compound & symmetry & case & functional & remark & result \\
\hline
W & Im-3m & Ru migration by the vacancy mechanism, on W's site, paired with a vacancy of W & RPBE on r²SCAN geometries & the same calculation in r2SCAN missed its lab check on differences between solutes & diffusion activation energy at the equilibrium vacancy concentration 4.35 eV; Q at fixed vacancy concentration 1.11 eV \\
AlRu & Pm-3m, no. 221 & Mo diffusing by the vacancy mechanism, on Al's site, paired with a vacancy of Al, rich limits set by the pure elements or spontaneous vacancies, ignoring other compounds & PBEsol on r²SCAN geometries & the same calculation in r2SCAN missed its lab check; the vacancy wasn't relaxed in its final electronic state; diffusion in real samples may be far faster & diffusion activation energy at the equilibrium vacancy concentration under Ru-rich conditions 6.58 eV; diffusion activation energy at the equilibrium vacancy concentration under Al-rich conditions 7.83 eV \\
Al$_3$Ti & I4/mmm, no. 139 & Ge diffusing by the vacancy mechanism, on Al's site, paired with a vacancy of Al, rich limits set by the pure elements or spontaneous vacancies, ignoring other compounds & RPBE on r²SCAN geometries & the same calculation in r2SCAN missed its lab check; an upper bound; diffusion in real samples may be far faster & diffusion activation energy at the equilibrium vacancy concentration under Ti-rich conditions 2.57 eV; diffusion activation energy at the equilibrium vacancy concentration under Al-rich conditions 3.09 eV \\
Ti5Si3 & P63/mcm & Co migration by the vacancy mechanism, on Ti's site, paired with a vacancy of Ti, rich limits set by the pure elements or spontaneous vacancies, ignoring other compounds & PBEsol on r²SCAN geometries & the same calculation in r2SCAN missed its lab check; diffusion in real samples may be far faster & diffusion activation energy at the equilibrium vacancy concentration under Ti-rich conditions 5.54 eV; diffusion activation energy at the equilibrium vacancy concentration under Si-rich conditions 4.20 eV \\
MoSi2 & I4/mmm & Zn migration by the vacancy mechanism, on Si's site, paired with a vacancy of Si, rich limits set by the pure elements or spontaneous vacancies, ignoring other compounds & r2SCAN meta-GGA & this method missed its lab check; may not be converged with the cell's size; diffusion in real samples may be far faster & diffusion activation energy at the equilibrium vacancy concentration under Mo-rich conditions 2.69 eV; diffusion activation energy at the equilibrium vacancy concentration under Si-rich conditions 3.40 eV \\
TaN & P-6m2, no. 187 & Si diffusing by the vacancy mechanism, on Ta's site, paired with a vacancy of Ta, rich limits set by the pure elements or spontaneous vacancies, ignoring other compounds & r2SCAN meta-GGA & this method missed its lab check; a structure wasn't relaxed in its final electronic state; diffusion in real samples may be far faster & diffusion activation energy at the equilibrium vacancy concentration under Ta-rich conditions 6.22 eV; diffusion activation energy at the equilibrium vacancy concentration under N-rich conditions 3.57 eV \\
Ir & Fm-3m, no. 225 & Na diffusing by the vacancy mechanism, on Ir's site, paired with a vacancy of Ir & PBEsol on r²SCAN geometries & the same calculation in r2SCAN missed its lab check on differences between solutes & diffusion activation energy at the equilibrium vacancy concentration 4.46 eV; Q at fixed vacancy concentration 2.62 eV \\
AlNi & Pm-3m, no. 221 & W diffusing by the vacancy mechanism, on Ni's site, paired with a vacancy of Ni, rich limits set by the pure elements or spontaneous vacancies, ignoring other compounds & optB86b-vdW on r²SCAN geometries & the same calculation in r2SCAN missed its lab check; an upper bound; diffusion in real samples may be far faster & diffusion activation energy at the equilibrium vacancy concentration under Ni-rich conditions 3.57 eV; diffusion activation energy at the equilibrium vacancy concentration under Al-rich conditions 2.51 eV \\
Hf & P6$_3$/mmc, no. 194 & Cu diffusing by the vacancy mechanism, on Hf's site, paired with a vacancy of Hf & PBEsol on r²SCAN geometries & the same calculation in r2SCAN missed its lab check on differences between solutes & diffusion activation energy at the equilibrium vacancy concentration 3.08 eV; Q at fixed vacancy concentration 0.73 eV \\
TaC & Fm-3m & Al migration by the vacancy mechanism, on C's site, paired with a vacancy of C, rich limits set by the pure elements or spontaneous vacancies, ignoring other compounds & PBEsol on r²SCAN geometries & the same calculation in r2SCAN missed its lab check; diffusion in real samples may be far faster & diffusion activation energy at the equilibrium vacancy concentration under Ta-rich conditions 2.24 eV; diffusion activation energy at the equilibrium vacancy concentration under C-rich conditions 2.67 eV \\
Al$_2$Cu & I4/mcm, no. 140 & Hf diffusing by the vacancy mechanism, on Al's site, paired with a vacancy of Al, rich limits set by the pure elements or spontaneous vacancies, ignoring other compounds & optB86b-vdW on r²SCAN geometries & the same calculation in r2SCAN missed its lab check; diffusion in real samples may be far faster & diffusion activation energy at the equilibrium vacancy concentration under Cu-rich conditions 1.73 eV; diffusion activation energy at the equilibrium vacancy concentration under Al-rich conditions 1.97 eV \\
HfN & Fm-3m, no. 225 & Ag diffusing by the vacancy mechanism, on N's site, paired with a vacancy of N, rich limits set by the pure elements or spontaneous vacancies, ignoring other compounds & PBEsol on r²SCAN geometries & the same calculation in r2SCAN missed its lab check; diffusion in real samples may be far faster & diffusion activation energy at the equilibrium vacancy concentration under Hf-rich conditions 3.20 eV; diffusion activation energy at the equilibrium vacancy concentration under N-rich conditions 5.09 eV \\